compound; space group; system; theory; energy in RPBE above the mixture of its competing phases [meV per atom]
hardystonite (Ca2O7Si2Zn); -; compare: mixture; RPBE against the same mixture relaxed again; 14
Heusler AlAu2Sc; -; compare: mixture; RPBE against the same mixture relaxed again; 5
Ta5Al3C (tantalum aluminum carbide); P6_3/mcm, hexagonal; compare: mixture; RPBE against the same mixture relaxed again; 39
Pd-Sn compound Pd5Sn2; Ibam, orthorhombic; compare: mixture; RPBE against the same mixture relaxed again; 18
Ca-Ag compound Ca3Ag5; P-62m, hexagonal; compare: mixture; RPBE against the same mixture relaxed again; 16
ZnMoN2; P63mc; compare: mixture; RPBE against the same mixture relaxed again; 32
Zr3N; R-3c; compare: mixture; RPBE against the same mixture relaxed again; 9
A15 GaNb3; -; compare: mixture; RPBE against the same mixture relaxed again; 36
CGe23O48; C2, monoclinic; compare: mixture; RPBE against the same mixture relaxed again; -41
AgBiTe (silver bismuth telluride); C2/m, monoclinic; compare: mixture; RPBE against the same mixture relaxed again; 55
V5Al2C3 (vanadium aluminum carbide); R-3m, rhombohedral; compare: mixture; RPBE against the same mixture relaxed again; 4
Ni3Si2 (nickel silicide); Cmcm, orthorhombic; compare: mixture; RPBE against the same mixture relaxed again; 7
HfCuSi2 (hafnium copper silicide); P4/nmm, tetragonal; compare: mixture; RPBE against the same mixture relaxed again; 0.0
Pd7Se2 (palladium selenide); P2_1/c, monoclinic; compare: mixture; RPBE against the same mixture relaxed again; 15
Ba3Ga3N5 (barium gallium nitride); C2/c, monoclinic; compare: mixture; RPBE against the same mixture relaxed again; 1
Al2Hf5N3 (aluminum hafnium nitride); R-3m, rhombohedral; compare: mixture; RPBE against the same mixture relaxed again; 13
Y4Ge3 (yttrium germanide); I-43d, cubic; compare: mixture; RPBE against the same mixture relaxed again; -18
Mg-Ni-Cu compound Mg4NiCu; P6_222, hexagonal; compare: mixture; RPBE against the same mixture relaxed again; -2
Heusler Cu2InLa; -; compare: mixture; RPBE against the same mixture relaxed again; 25
PbTcO3; Fd-3m; compare: mixture; RPBE against the same mixture relaxed again; 44
Al5C3N; P63mc; compare: mixture; RPBE against the same mixture relaxed again; 48
Zr-Rh-Pd compound Zr2Rh3Pd3; Pmmm, orthorhombic; compare: mixture; RPBE against the same mixture relaxed again; 40
Pd-Cd-Tl compound Pd5Cd2Tl; I4/mmm, tetragonal; compare: mixture; RPBE against the same mixture relaxed again; 6
Sc3RhSi3 (scandium rhodium silicide); Pnma, orthorhombic; compare: mixture; RPBE against the same mixture relaxed again; -13
Sc6Zr2O (scandium zirconium oxide); C2/m, monoclinic; compare: mixture; RPBE against the same mixture relaxed again; 57